DFT results

| Crystal | Symmetry | Case | Theory | Result | observed |
|---|---|---|---|---|---|
| LaIrGa3 intermetallic | I4mm, #107 | - | DFT-PBEsol | frequency of the lowest Γ-point optical mode (negative values denote imaginary frequencies) 60.24 cm-1 | - |
| Zn3HgSSe3 | Cm, #8 | - | DFT (LDA) | average volume per atom 23 Å^3/atom | - |
| ScNi2Al intermetallic | P63/mmc, #194 | - | DFT-PBEsol | E_form -0.6 eV per atom | - |
| Pd2AuIn2 | P3m1 | - | DFT-PBEsol | average volume per atom 19 Å^3/atom | - |
| Rh6CuNiAl4 intermetallic | I4/mmm, #139 | - | DFT-HSE06 | net magnetization 0.1 μ_B/atom | - |
| magnesium sulphate | I-4, #82 | - | TASK | calculated VBM–CBM gap 8.9 eV | - |
| Mg2Zn3O5 | Imm2 | - | DFT-HSE06 | calculated VBM–CBM gap 3.2 eV | Zn0.6Mg0.4O (alloy, wurtzite, P63mc): optical gap = 4.35 eV (film, 298 K, direct-gap plot, excitonic edge, barrier layer, optical transmittance) |
| Hf3SeS2 | Cmcm, #63 | - | DFT-HSE06 | average volume per atom 18 Å^3/atom | - |
| strontia | F-43m, #216 | with the lattice vectors of BaO | DFT-HSE06 | calculated VBM–CBM gap 3.3 eV | unstrained SrO (Fm-3m): band gap = 5.8 eV |
| gamma′-tetracobalt nitride | - | ε_biax = -1.5% in the (111) plane | SevenNet-0 (machine-learned potential) | average volume per atom 10 Å^3/atom | - |
| indium gallium nitride InGa4N5 | Imm2, #44 | - | PET-OMat-S (machine-learned potential) | arithmetic mean of the Voigt and Reuss shear moduli 92.60 GPa; VRH-averaged elastic modulus E 231.2 GPa; Voigt-Reuss-Hill Poisson ratio ν_VRH 0.248; empirically predicted hardness HV 13.98 GPa; longitudinal acoustic velocity (polycrystalline average) 6.711 km s⁻¹; speed of sound (shear waves, polycrystal) 3.884 km s⁻¹ | - |
| LiBa2AgBr6 | R3 | - | DFT-PBEsol | E_form -1.8 eV per atom | - |
| calcium tin telluride Ca2SnTe3 | Immm, #71 | [010] axis strained uniaxially by -1% | DFT (LDA) | average volume per atom 30 Å^3/atom | - |
| HfSiSe4 | I41/amd, #141 | - | DFT-r2SCAN | average volume per atom 25 Å^3/atom | - |
| HfSc2B6 | P6/mmm | - | OFR2 | density of electronic states g(E) within roughly 0.2 eV on either side of the Fermi level 0.222 states/eV per atom | - |
| barium palladium antimonide BaPdSb | P-6m2, #187 | with the lattice vectors of BaPdAs | DFT-PBEsol | basal-plane ρλ 12.15 10⁻¹⁶ Ω m²; ρ × λ parallel to the c axis 72.36 10⁻¹⁶ Ω m² | - |